crystal, symmetry, case, functional, "nearest-neighbour distance dNN of Na (neighbour: Te), charge -2 [Å]", Na dopant offset from the lattice site at q = -2 [Å]
rhombohedral Sb2Te3, R-3m, Na on Sb's site, DD-RSH-CAM, 3.10, 0.01